Calculated properties

Ba2MgB2S6 (R-3m) was studied in HSE, where its calculated direct band gap equals 1.62 eV, its mass per unit volume equals 3.41 g/cc and its decomposition energy (negative if stable) equals 86 meV per atom.

In2ZrCl6 (Fm-3m) was studied in the Bethe-Salpeter equation (on r²SCAN's bands), where its BSE binding energy of the lowest singlet exciton equals 0.649 eV, its energy offset ΔE of the lowest optically bright exciton from the lowest singlet state equals 220 meV, its total oscillator strength of the lowest bright exciton equals 0.60 per nm³, its polarization-maximized oscillator strength of the lowest bright excitonic transition equals 0.6 per nm³ and its ΔE_ST equals 61.5 meV.

Within r²SCAN, ordered Rb0.5Na0.5TaO3 (Amm2) is found to have a mass per unit volume of 7.39 g/cc and an atomisation energy per atom of 6.33 eV atom⁻¹.

zincite (ZnO) was studied in r²SCAN, where its high-frequency dielectric constant equals 4.37, its min. optical phonon freq. (Γ point) equals 92 cm^-1, its highest zone-centre phonon wavenumber with the longitudinal-optical (LO) correction equals 567 cm^-1 and its mean infrared-active phonon frequency equals 389 cm^-1. When it is measured, the electronic permittivity is 3.75 (wurtzite).

CaOSe (P-43m) was studied in optB86b-vdW, where its mass per unit volume equals 3.70 g/cc and its decomposition energy (negative if stable) equals 381 meV per atom.

Within HSE06, on the structure from r²SCAN, ordered Cd0.5Zn0.5S2C2N2 (I-4) is found to have a HSE06 electronic dielectric constant of 3.09.

Within HSE, Zn3SeS2 (Imm2) is found to have an E_f of -0.93 eV atom⁻¹.

LiSi(CN2)N (P3m1) was studied in HSE, where its calculated direct band gap equals 3.84 eV, its mass per unit volume equals 2.49 g/cc and its decomposition energy (negative if stable) equals 252 meV per atom.

Within PBE, for the best-conducting or the mean polarisation, Mg4Pt4Ga (I4/mmm) (wavelength: 633, thickness: 10) is found to have an energy of the lowest-lying plasmon mode for the most conducting or the mean polarization of 16.45 eV.

Ba2Mg2SeS3 (Cm) was studied in r²SCAN+rVV10, where its min. optical phonon freq. (Γ point) equals 39 cm^-1, its highest zone-centre phonon wavenumber with the longitudinal-optical (LO) correction equals 438 cm^-1 and its mean infrared-active phonon frequency equals 54 cm^-1.

Nb6CO2 (P-31m) was studied in anisotropic Eliashberg theory in PBEsol, where its superconducting transition temperature from anisotropic Eliashberg theory equals 4.4 K.

Within HSE06, on the structure from r²SCAN+rVV10, zinc blende InAs is found to have a HSE06 electronic dielectric constant of 11.94. Experiment gives it an electronic permittivity of 12.3 (table mostly at 300 K).

Within HSE, SiSeS (I212121) is found to have an E_f of -0.60 eV atom⁻¹.

Ba5Ga (P4/mmm) was studied in r²SCAN, where its total magnetic moment per atom equals 0.01 μB per atom.

Within an independent-particle absorption spectrum (r²SCAN+rVV10, shifted to G0W0's gap), AlSnO3 (P-31m) is found to have an Abbe number V_d of 30.9, a spread of the absorption onset energy E_onset between polarisations of 0.64 eV, a theoretical maximum solar cell efficiency for a film 500 nm thick of 0.0 %, an α(230 nm) of 13.45 per μm, a refractive-index anisotropy at 230 nm of 0.521 and a real refractive index (230 nm) of 2.33.

Within r²SCAN, HgZrTeO6 (P312) is found to have an atomic volume of 13.6 A^3/atom.

CsAuBrCl2 (I4/mmm) was studied in an independent-particle absorption spectrum (r²SCAN+rVV10, shifted to HSE06's gap), where its theoretical maximum solar cell efficiency for a film 50 nm thick equals 27.4 %, its refractive-index anisotropy at 589 nm equals 0.203, its real refractive index (589 nm) equals 1.76 and its calculated blueshift of the optical absorption onset from the electronic band gap equals 0.05 eV.

SrS3 (P-42_1m) was studied in Boltzmann equation in PBEsol, where its average lattice thermal conductivity at 300 K from the Boltzmann transport equation (PBEsol) equals 1.80 W m-1 K-1.

Cs3TlCl4 (R3m) was studied in r²SCAN, where its E_f equals -1.97 eV atom⁻¹.

Within HSE, ordered In0.5Ga0.5Se (R3m) is found to have a calculated energy gap of 1.40 eV.

Within rev-vdW-DF2, PbSc2Br6Cl2 (P2) is found to have an atomic volume of 31.4 A^3/atom.

Within r²SCAN, YScAu (Pnma) is found to have an E_f of -0.73 eV atom⁻¹.

LiCm2HO3 (Immm) was studied in r²SCAN, where its calculated direct band gap equals 2.88 eV.

Within r²SCAN, CuZn3 (Pmm2) is found to have an E_f of -0.07 eV atom⁻¹. Experimentally, CuZn3 (phase not stated) has a formation enthalpy of -0.0781 eV/atom (298 K).